amorphous SiO2 with 4.1 OH per nm², reaction [C2H3O2]* + HfCp(NMe2)3 → NMe2* + [C2H3O2]Hf(C5H5)(NMe2)2 (HfCp(NMe2)3 = (cyclopentadienyl)tris(dimethylamido)hafnium) at a full inhibitor layer of acetic acid (bound by AcOH + OH* → C2H3O2* + H2O; 3.4 per nm²), less one molecule per cell,, 1.45 nm² cell, gas at 10 Pa / transition-state theory on r²SCAN+rVV10 (remark: not checked against measurements; an unconfirmed saddle; one patch of a glass that a learned potential made; the slab has a lower form; with estimated vibrations) / log10(A / s⁻¹) for the reaction from the adsorbed state at 250 °C 10.2 / log10 of the forward rate constant from the adsorbed state (s⁻¹) at 250 °C -1.3
0.50 ML O/Mo(110) in the (2×1) phase (3-fold hollow sites), reaction H2 → H* + H* (with one H going to the surface's O), 1.12 nm² supercell, gas pressure 10 Pa / transition-state theory on r²SCAN+rVV10 (remark: this method missed its lab check on barriers; with estimated vibrations) / log10(A / s⁻¹) for the reaction from the adsorbed state at 250 °C 12.9 / log10 of the forward rate constant from the adsorbed state (s⁻¹) at 250 °C 6.8
amorphous Al2O3 with 7.2 OH per nm², reaction imidazole → N2C3H3* + H* (by N-H scission), 1.11 nm² cell, gas at 10 Pa / transition-state theory on r²SCAN+rVV10 (remark: this method missed its lab check on sticking probabilities; one patch of a glass that a learned potential made; the slab has a lower form; with estimated vibrations) / log10(A / s⁻¹) for the reaction from the adsorbed state at 250 °C 11.8 / log10 of the forward rate constant from the adsorbed state (s⁻¹) at 250 °C -4.7
bare Cu(111), reaction HfCp(NMe2)3 → Hf(C5H5)(NMe2)2* + NMe2* (HfCp(NMe2)3 = (cyclopentadienyl)tris(dimethylamido)hafnium) at a full inhibitor layer of 1-hexyne (bound by BuCCH → C6H9* + ½ H2; 6.1 per nm²), less one molecule per cell,, 1.48 nm² cell, gas at 10 Pa / transition-state theory on r²SCAN+rVV10 (remark: not checked against measurements; a surface atom is drawn up, over an unknown barrier; from a constrained structure, not a true saddle; with estimated vibrations) / log10(A / s⁻¹) for the reaction from the adsorbed state at 250 °C 9.8 / log10 of the forward rate constant from the adsorbed state (s⁻¹) at 250 °C -31.5
TiN(111) with a full monolayer of O at the next-layer N lattice sites and 1/3 ML H bonded to O, reaction O-[C5H13O2Si]* + MoCl5 → O-MoCl4* + [C5H13O2Si]Cl at a full inhibitor layer of trimethoxy(propyl)silane (bound by Si(nPr)(OMe)3 + H* → SiC5H13O2* + CH4O; 1.8 per nm²), 1.62 nm² supercell, gas pressure 10 Pa / transition-state theory on r²SCAN+rVV10 (remark: not checked against measurements; each molecule is taken to wait as the bound ion; the adsorbed precursor is ionized, so this holds only at about one per cell; with estimated vibrations) / log10(A / s⁻¹) for the reaction from the adsorbed state at 400 °C 13.4 / log10 of the forward rate constant from the adsorbed state (s⁻¹) at 400 °C -4.3
amorphous Si₃N₄ with 4.3×10¹⁴ cm⁻² NH₂ and 4.3×10¹⁴ cm⁻² NH, reaction N-H* + Mo(NtBu)2(NMe2)2 → N-Mo(NtBu)(NHtBu)(NMe2)2* (Mo(NtBu)2(NMe2)2 = bis(tert-butylimido)bis(dimethylamido)molybdenum), 2.33 nm² supercell, gas pressure 10 Pa / transition-state theory on r²SCAN+rVV10 (remark: this method missed its lab check on sticking probabilities; a lower path may exist; its edge-sharing tetrahedra may be unusually reactive; one patch of a glass that a learned potential made; the slab has a lower form; with estimated vibrations) / log10(A / s⁻¹) for the reaction from the adsorbed state at 250 °C 10.0 / log10 of the forward rate constant from the adsorbed state (s⁻¹) at 250 °C -3.7
amorphous HfO2 with 6.7 OH per nm², reaction O-H* + Hf(NMe2)4 → O-Hf(NMe2)3* + HNMe2 (Hf(NMe2)4 = tetrakis(dimethylamido)hafnium) at a full inhibitor layer of methanethiol (bound by MeSH + OH* → CH3S* + H2O; 3.3 per nm²), less one molecule per cell,, 1.19 nm² cell, gas at 10 Pa / transition-state theory on r²SCAN+rVV10 (remark: not checked against measurements; one patch of a glass that a learned potential made; with estimated vibrations) / log10(A / s⁻¹) for the reaction from the adsorbed state at 250 °C 12.2 / log10 of the forward rate constant from the adsorbed state (s⁻¹) at 250 °C 12.8 / log10 of the reaction probability at 250 °C 0.0
pristine W(110), reaction [C3H8N]* + HfCl4 → Cl* + [C3H8N]HfCl3* at a full inhibitor layer of trimethylamine (bound by NMe3 → C3H8N* + ½ H2; 3.4 per nm²), 1.48 nm² supercell, gas pressure 10 Pa / transition-state theory on r²SCAN+rVV10 (remark: not checked against measurements; includes a rearrangement of the surface; the top may be a constrained point on the way into the layer; with estimated vibrations) / log10(A / s⁻¹) for the reaction from the adsorbed state at 250 °C 11.8 / log10 of the forward rate constant from the adsorbed state (s⁻¹) at 250 °C 4.4
pristine Ru(0001), reaction Ru(tmm)(CO)3 → Ru(tmm)(CO)3* (between the inhibitors; Ru(tmm)(CO)3 = tricarbonyl(trimethylenemethane)ruthenium) at a full inhibitor layer of butylamine (bound by BuNH2 → C4H10N* + ½ H2; 2.5 per nm²), 1.57 nm² supercell, gas pressure 10 Pa / transition-state theory on r²SCAN+rVV10 (remark: not checked against measurements; from a constrained structure, not a true saddle; the inhibitors move aside, over an unknown barrier; the top may be a constrained point on the way into the layer; with estimated vibrations) / log10(A / s⁻¹) for the reaction from the adsorbed state at 250 °C 12.8 / log10 of the forward rate constant from the adsorbed state (s⁻¹) at 250 °C 4.8